Calculated properties

Crystal & Space group & Case & Theory & Remark & Result \\
\hline
bare Cu(111) & - & Ge atom (in GeH3; bonded to 3 H, and to 3 Cu of the surface) of the adsorbed product of the step GeH4 → GeH3* + H*, coverage 1.14 per nm² & r2SCAN on r2SCAN+rVV10 geometries & the product may have lower forms & Bader charge of Ge (ground state) 0.78 e; Bader charge of Ge (with the core hole, counting its charge) 0.67 e; adsorbate's gain of Bader electrons with the core hole (which overstates the charge transfer) 0.81 \\
Ru & P6$_3$/mmc & cleavage through a sheet of Ge on Ru sites in the (0001) plane, 3.95 Ge per nm² or 1 per 4 primitive cells of the plane, neutral cell, cut between atomic planes 2.13 Å apart, with Ge in the crystal before cleaving & r2SCAN meta-GGA & r2SCAN probably overstates the clean faces' magnetism & Bader charge of Ge 0.29 e; shortest Ge-Ru distance 2.667 Å; expansion normal to the sheet -0.02 Å \\